gas-phase ion-pair formation e⁻ + GeH(OMe)3 → Ge(OMe)3⁺ + H⁻ + e⁻ by CCSD(T)//ωB97X-D3(BJ) (remark: not checked against measurements) → thermochemical threshold energy at 0 K 9.82 eV
a-InZnO (In:Zn = 2:1), O atom (bonded to 3 In and 1 Zn; to 2 In and 2 Zn without the defect; 2.80 Å from the defect) at an O vacancy holding one H (charge -1; as H on metal; the missing O was bonded to 2 In and 2 Zn; nearest metals Zn at 1.8 Å, In at 1.8 Å, Zn at 2.3 Å, In at 2.3 Å and Zn at 3.3 Å) by HSE06 on r2SCAN geometries (remark: such values missed their lab check; a learned potential made the glass; the structure isn't a minimum in HSE06; it may ionize in a larger cell; metals trap two of the electrons, and in HSE06 such forms are almost never as stable as charge +1) → quadrupole coupling C_Q of ¹⁷O 3.24 MHz
GaN:Mg,Ge (8.33 and 8.33 cat%, respectively), layered hexagonal structure with the layers fixed flat, stress-free, one quasi-random Ga40Mg4Ge4N48 cell by r2SCAN+rVV10 (remark: not checked against measurements) → lattice constant a 3.321 Å, lattice constant c 4.632 Å
indium(III) phosphide, Mg–P complex (Mg<sub>In</sub>–P<sub>In</sub>), charge 0, C1 symmetry, local vibrational mode: the 11th highest of 12 found about its light atoms, in a phonon gap by r²SCAN (remark: its lab check passed, but had no case like this; further local modes may be missing) → isotope shift of the harmonic wavenumber (²⁶Mg in place of ²⁴Mg at the defect's Mg) -1.3 cm-1
penetration of atomic chlorine into the silicon-terminated (011) surface of PtSi, axes b < a < c, 1.3 Cl atoms/nm², from its most stable site on the surface to that 2.37 to 4.73 Å deep by RPBE + harmonic transition-state theory on rescaled rev-vdW-DF2 geometries and vibrations (remark: not checked against measurements; rough, as the saddle is mainly a motion of other atoms; the saddle leads to a state with a displaced host atom) → log10 of the rate constant in s⁻¹ (200 °C) -60.5, log10 of the rate constant in s⁻¹ (300 °C) -47.8, log10 of the rate constant in s⁻¹ (400 °C) -39.0
HfO<sub>2</sub>/Si(001) stack, O vacancy with added H (charge +1; 1.7 Å into the amorphous HfO2 from the interface; nearest its centre are H at 0.0 Å, O at 1.0 Å and O at 2.2 Å) in a stack by PBEsol on HSE06 geometries (remark: atoms' shifts narrowly missed their lab check; one small model of the interface; atoms move off their sites; the passivant doesn't stay bonded at the defect) → initial-state Hf 4f binding-energy shift caused by the defect (one atom 2.9 Å from the defect's centre, the lower in value of 2 sorts there) -0.02 eV, initial-state Hf 4f binding-energy shift caused by the defect (one atom 2.9 Å from the defect's centre, the higher in value of 2 sorts there) 0.29 eV, initial-state O 1s binding-energy shift caused by the defect (one atom 2.9 Å from the defect's centre) 0.41 eV, initial-state O 1s binding-energy shift caused by the defect (one atom 3.3 Å from the defect's centre) 0.02 eV, initial-state O 1s binding-energy shift caused by the defect (one atom 3.4 Å from the defect's centre) 0.26 eV, initial-state Si 2p binding-energy shift caused by the defect (one atom 3.4 Å from the defect's centre) -0.20 eV
reaction Rh(EtCp)(cod)* → Rh(EtCp)* + cod* on Rh(111) precovered with 1.3 (EtCp) per nm², 1.57 nm² cell, cod: 1,5-cyclooctadiene by rev-vdW-DF2 (remark: DFT didn't follow the whole path) → Rh-C distance in the transition state (breaking bond) 2.08 Å, magnitude of the transition state's imaginary frequency (rigid slab) 160 cm-1, net Bader charge on the adsorbate in the transition state 0.09 e, zero-point correction to the forward barrier -0.14 eV
second intermediate in the cleavage of the Si–O bond of the SiO<sub>2</sub> cluster model Si(OSiH<sub>3</sub>)(OH)<sub>2</sub>-OSiH<sub>3</sub> by HF<sub>2</sub>⁻ in aqueous solution, 4 further explicit waters, etchant at 1 mol/L, associative path; at this point: adduct by ωB97M-V/SMD//B3LYP-D4 → Si-O Wiberg bond order (bond to the leaving group) 0.41, intrinsic atomic orbital charge on the central Si 1.91 e, intrinsic atomic orbital charge on the leaving O -0.89 e, Si-F Wiberg bond order (new bond) 0.50
distorted cubic TaN(100) without adsorbates, surface Ta atom (bonded to 4 N, and to C of the adsorbate; 0.7 Å below the adsorbate-free surface's top heavy atom; one of 2 alike) beside reacted CF2 (split into C (on N and Ta) and 2 × F (on Ta)), coverage 0.65 per nm² by RPBE ΔSCF on r2SCAN+rVV10 geometries (remark: its lab check passed, but had no case like this; the thin slab distorts; the surface is metastable, as it has a lower form; the slab is probably too thin, so it may be 0.4 eV off; its calibration, in a metal, may not carry over; other products may be lower) → core-level Ta 4f7/2 binding energy (from the Fermi level, calibrated to one measured line) 23.48 eV
otherwise H-covered Si(110), band of the antisymmetric deformation of GeH3 bonded to Ge (4 modes per cell) at the reacting site after the step Ge2H6(g) → GeH3* + GeH3* (at two bonded surface atoms (bare Ge and bare Ge)), 1.3 nm² cell by r2SCAN+rVV10 (remark: the product may have lower forms) → harmonic wavenumber (intensity-weighted mean) 873 cm-1, harmonic wavenumber with D in place of H 621 cm-1
dissociation of adsorbed SiH<sub>3</sub>Cl into SiH<sub>2</sub>Cl* and H* on Si-terminated TaSi<sub>2</sub>(10-12) bearing 7.9 CH<sub>3</sub> per nm², 1.53 nm² cell by r2SCAN+rVV10//rev-vdW-DF2 (remark: not checked against measurements; the surface itself rearranges; an adsorbed state may be short-lived; it may split as it lands; the layer has a lower arrangement that the search missed) → reaction energy (each species adsorbed separately) -1.15 eV
α-cristobalite SiO<sub>2</sub>(101) with a single-silanol density of 4.9 nm⁻², band of the Si-O stretch of OH bonded to Hf and Si (one mode per cell) at the reacting site after the step O-H* + HfCl4 → O-HfCl3* + HCl, 1.6 nm² cell by rev-vdW-DF2 (remark: not checked against measurements; the product may have lower forms; less sure, as it couples to atoms that were held) → infrared intensity (per cell, field normal to the surface) 31 km/mol